Computed values

Ta3MoO8 (space group I4/mmm) by r²SCAN+D3(BJ)-ATM (remark: doubtful: it includes the strain energy of another functional's geometry) => formation energy -2.48 eV/atom
Rb2MnFeC6N6 (space group Fm-3m), cell parameters taken from Cs2MnFeC6N6 by PBEsol => bulk modulus 87 GPa